Calculated properties

ZnSc9N10 (space group R3m), element: N | r²SCAN, initial state alone | mean initial-state N 1s core-level binding energy: 394.43 eV | initial-state ΔE_B of N 1s (max − min over sites): 0.50 eV